Simulation summary

compound & symmetry & system & functional & remark & result \\
\hline
H + Hf(CH3O)4 → H2 + Hf(CH3O)3(HCHO) (abstraction, gas phase) & - & - & transition-state theory with Eckart tunneling on r2SCAN-D4//ωB97X-D3(BJ) & not checked against measurements & log10 of the rate constant in cm³ molecule⁻¹ s⁻¹ (100 °C, high-pressure limit) -9.0; log10 of the rate constant in cm³ molecule⁻¹ s⁻¹ (200 °C, high-pressure limit) -9.0; log10 of the rate constant in cm³ molecule⁻¹ s⁻¹ (300 °C, high-pressure limit) -9.0; log10 of the rate constant in cm³ molecule⁻¹ s⁻¹ (400 °C, high-pressure limit) -9.0 \\
amorphous InGaZnO4 of low density (4.75 g/cm³) & - & O atom (bonded to 3 Ga at 1.83 to 1.93 Å), defect-free, quenched sample 3 & LAK on r2SCAN geometries & such values missed their lab check; a learned potential made the glass & quadrupole coupling C_Q of ¹⁷O 4.52 MHz \\
4H-silicon carbide & - & Si-site Gd, 4H phase, silicon k position, q = -1, 1×10²⁶ defects/m³, no scattering by free electrons or holes & r2SCAN + T-matrix and Boltzmann transport & this method missed its lab check on dopants that give free carriers; the defect's scattering is probably a little low & lattice thermal conductivity at 300 K (perpendicular to c) 138 W/(m K); lattice thermal conductivity at 300 K (along c) 120 W/(m K) \\
RbAu5 & P6/mmm & r²SCAN geometry & r2SCAN+SOC & - & ballistic conductance per area (across the (0001) plane) 0.413 ×10¹⁵ S/m²; ballistic conductance per area (across the (10-10) plane) 0.330 ×10¹⁵ S/m²; ballistic conductance per area (across the (11-20) plane) 0.335 ×10¹⁵ S/m²; ballistic conductance per area (across the (10-11) plane) 0.411 ×10¹⁵ S/m² \\
Br2 adsorbed on bare NiAl(110) & - & coverage 1.08 per nm², reacted: split into 2 × Br (on Al and Ni), 1 Br-Br bond opened & rev-vdW-DF2 & the same calculation in r2SCAN+rVV10 missed its lab check & reactive adsorption energy from the gas (negative if exothermic) -3.49 eV \\
gaseous Ni(NH3) & - & name: amminenickel & ωB97M-V//ωB97X-D3(BJ) & - & Ni 3d share of the extra electron's orbital in the fragmented anion 95 %; root-mean-square radius of the extra electron's orbital in the fragmented anion 0.9 Å \\
amorphous In-Ga-Zn oxide (In:Ga:Zn = 1:3:6) & - & O atom (neighbours Ga at 1.88 Å (which has 5 O), Zn at 2.00 Å (4 O), In at 2.11 Å (5 O); 2.81 Å from the defect) at interstitial H (charge -1; as H on metal; nearest metals Zn at 1.7 Å, In at 1.9 Å, Zn at 2.8 Å, Zn at 2.9 Å and Zn at 3.2 Å) & r2SCAN meta-GGA & such values missed their lab check; a learned potential made the glass; usually not the lowest form at this charge; the sign means little, as η is near 1 & quadrupole coupling C_Q of ¹⁷O 4.03 MHz; field-gradient asymmetry η 0.96 \\
R-type MoSe2 homobilayer switching from AbA BcB to AbA CaC stacking by interlayer sliding & - & εxx = εyy = +1%, atomic planes listed from the bottom, A/B/C for anions and a/b/c for cations & r2SCAN+rVV10 & not checked against measurements & lattice constant (fixed at the lone layer's with this strain) 3.335 Å; change in the electrostatic potential step (vacuum above minus below) 102.9 mV; switchable 2D polarization (half the magnitude of the change in the vertical dipole per area) 0.456 pC/m; interlayer binding energy 21.02 meV/Å²; sliding barrier 15.85 meV per unit cell; sliding barrier per area 1.645 meV/Å² \\